Simulation summary

HSE06 on r2SCAN geometries run on gallium antimonide (GaSb) (F-43m, #216), interstitial H at the intrinsic stacking fault on (111), q = +1 (remark: not checked against measurements) finished: minimum segregation energy over sites in the planar fault, for the side of the polar fault on which the defect has the lower energy, negative if bound to the fault = -0.035 eV
HSE run on Hf0.5Zr0.5O2 in the tetragonal P42/nmc phase with 12.5% yttrium and 12.5% niobium substitution on the cation sublattice, cell and ions relaxed to zero stress, single Hf12Zr12Y4Nb4O64 SQS cell (remark: the same calculation in r2SCAN+rVV10 missed its lab check) finished: mean static relative permittivity at constant strain = 36.5, lowest eigenvalue of the clamped static dielectric tensor = 22.4, middle principal static relative permittivity at fixed strain = 41.7, largest principal static ε_r at constant strain = 45.3